{"compound": "InGaZnO4 (amorphous, low density, 5.53 g/cm³)", "system": "O atom (bonded to 2 Ga and 1 Zn at 1.82 to 1.97 Å), defect-free, quenched sample 7", "method": "HSE06 on r²SCAN geometries", "remark": "such values missed their lab check; a learned potential made the glass", "oxygen-17 quadrupolar coupling C_Q [MHz]": 6.02}
{"compound": "reaction Ru(C2H5)Cp(CO)2* → Ru(cyclo[CCHCHCHCH])(C2H5)(CO)2* + H* on Ru(0001) precovered with 1.9 (Cp) per nm²", "system": "1.59 nm² cell", "method": "RPBE//rev-vdW-DF2", "remark": "the reactant is unbound in this method, so this means little", "intrinsic activation energy of the surface step, from the adsorbed reactant [eV]": 0.57}
{"compound": "elemental silicon", "system": "molybdenum interstitial, charge +1, spin 1/2, about C3v symmetry, nucleus: Mo with 10 Si at 2.43 to 2.80 Å, part of the defect and with the most spin", "method": "PBEsol on HSE06 geometries", "remark": "sensitive to the k-mesh", "net spin within the atom's Voronoi cell [electrons]": 0.122}
{"compound": "aqueous Si(OH)2F-OSiH3 + F⁻ reaction (Si–O cleavage, SiO2 cluster model)", "system": "3 further explicit waters, etchant at 1 mol/L, associative path", "method": "PBE0-D3(BJ)/SMD//B3LYP-D4", "remark": "this method missed its lab check; the change with temperature is unreliable", "log10(k_Eyring/s⁻¹) per bond at 80 °C with 1 mol/L etchant": 2.4}
{"compound": "isolated slab with 5 metal-atom layers built from bulk ferroelectric Pca21 Hf0.5Zr0.5O2 in the (111) orientation", "system": "polar axis c, Hf and Zr in alternate planes, at +1.5% biaxial strain, with 1 × (OH⁻ added on the positive face and H⁺ added on the negative face) per 47 Å² cell", "method": "PBEsol on r²SCAN+rVV10 geometries", "remark": "not checked against measurements", "surface energy (mean of both faces, relative to the equally strained crystal and free H2O at 0 K) [J/m²]": 1.05, "energy relative to the bulk monoclinic (P21/c) phase without strain and free H2O at 0 K [meV per cation]": 380.8, "energy of the bulk counterpart under the same strain above the strain-free bulk P21/c phase [meV per cation]": 73.9, "E_ads per charge pair put on the faces of the bare film by taking up H2O (negative if favourable) [eV]": -1.857}
{"compound": "[Al(HSO4)(H2O)5]2+ (solvent: water)", "system": "octahedral, singlet, ligand bound by 1 sulfuryl O, protonated at sulfuryl O; ligand, in any protonation state: sulfate", "method": "ωB97M-V/SMD//B3LYP-D4 with 12 explicit outer waters", "remark": "a species often fell apart among outer waters", "combined IAO charge of all outer-sphere H2O molecules [e]": 0.91}
{"compound": "a-GaZnO (Ga:Zn = 1:2)", "system": "Zn atom (bonded to 4 O; 3.67 Å from the defect) at an O vacancy holding two H (charge +2; as one H on metal and a hydroxyl; the missing O was bonded to 2 Ga and 1 Zn; nearest metals Ga at 1.8 Å, Ga at 1.9 Å, Zn at 2.3 Å, Zn at 2.7 Å and Zn at 3.6 Å)", "method": "LAK on r²SCAN geometries", "remark": "such values missed their lab check; a learned potential made the glass", "electric quadrupole interaction constant C_Q(⁶⁷Zn) [MHz]": -24.4}
{"compound": "a-InGaO (In:Ga = 1:1)", "system": "O atom (bonded to 1 In and 2 Ga; to 1 In and 3 Ga without the defect; 2.95 Å from the defect) at an O vacancy (charge +2; the missing O was bonded to 1 In and 2 Ga; nearest metals In at 2.1 Å, Ga at 2.2 Å, Ga at 2.3 Å, Ga at 2.7 Å and Ga at 3.2 Å)", "method": "LAK on r²SCAN geometries", "remark": "such values missed their lab check; a learned potential made the glass; includes a lasting rearrangement of the glass", "oxygen-17 quadrupolar coupling C_Q [MHz]": -3.21}
{"compound": "dissociative electron capture by gaseous MnF2 to give MnF⁻ and atomic fluorine", "method": "CCSD(T)//ωB97X-D3(BJ)", "remark": "not checked against measurements", "Eth (thermochemical, 0 K) [eV]": 4.38}
{"compound": "In-Ga-Zn oxide (amorphous, 1:3:6 metal atomic ratio)", "system": "O atom (bonded to 1 In, 1 Ga and 2 Zn at 2.01 to 2.26 Å), defect-free, quenched sample 2", "method": "LAK on r²SCAN geometries", "remark": "such values missed their lab check; a learned potential made the glass", "oxygen-17 quadrupolar coupling C_Q [MHz]": 2.38}
{"compound": "homogeneous gas-phase protolytic reaction between SiH(CH3)3 and HI producing SiHI(CH3)2 and CH4", "method": "PBE0-D3(BJ)//ωB97X-D3(BJ)", "298 K reaction enthalpy [kJ/mol]": -96.0}
{"compound": "α-quartz SiO2", "space_group": "P3221", "system": "P on Si's site, charge +1, atom: O with 1 P at 1.53 Å and 1 Si at 1.67 Å, 1.5 Å from the defect", "method": "r2SCAN meta-GGA", "net Bader charge on O in the ground state [e]": -1.57, "shift in the QTAIM atomic charge of O from its value in the defect-free crystal [e]": 0.05}